Calculated properties

[DFT (LDA)] TiCrC2 (R-3m) (remark: doubtful: it includes the strain energy of another functional's geometry): energy of formation = -0.45 eV per atom